## Ni3Au (R-3m), +0.75% shear strain between [1-100] and [11-20]
DFT-LDA results
density of states within about 0.2 eV of the Fermi level: 1.575 states/eV per atom
mean Fermi velocity: 2.224 10⁵ m/s
spin polarisation near the Fermi level: -75.60 %
largest spin moment on one atom: 0.647 μB

## tetragonal W6RhPt (P4/mmm), under biaxial strain of +2% in the (001) plane, other dimensions fixed
r2SCAN meta-GGA results
density of states within about 0.2 eV of the Fermi level: 0.882 states/eV per atom
energy relative to the unstrained cell: 23.98 meV/atom
mean in-plane stress, positive in tension: 11.86 GPa

## TiMo (Cmmm)
PBEsol+SOC results
density of states within about 0.2 eV of the Fermi level: 1.207 states/eV per atom
mean Fermi velocity: 4.401 10⁵ m/s

## ScTiGa2O6 (R3), on the lattice of ScAlGa2O6
GGA-PBEsol results
density of states within about 0.2 eV of the Fermi level: 0.482 states/eV per atom
spin polarisation near the Fermi level: 99.77 %
largest spin moment on one atom: 0.804 μB

## tetragonal CuI2 (copper diiodide) (P42/nmc)
r2SCAN+D3(BJ) results
density of states within about 0.2 eV of the Fermi level: 0.986 states/eV per atom
shear modulus (Hill average): 7.28 GPa
Young's modulus (Hill average): 19.49 GPa
elastic constant C11: 37.85 GPa
elastic constant C12: 15.13 GPa
elastic constant C13: 15.85 GPa

## PtTe (R-3m), -2.4% biaxial strain in the (10-10) plane
DFT-LDA results
density of states within about 0.2 eV of the Fermi level: 0.470 states/eV per atom
mean Fermi velocity: 8.172 10⁵ m/s

## orthorhombic TiTa2W2C5 (Imm2)
r2SCAN meta-GGA results
density of states within about 0.2 eV of the Fermi level: 0.395 states/eV per atom

## hexagonal LiRu3Si2 (P6/mmm)
PW91 results
density of states within about 0.2 eV of the Fermi level: 1.055 states/eV per atom
spin polarisation near the Fermi level: 4.04 %
largest spin moment on one atom: 0.279 μB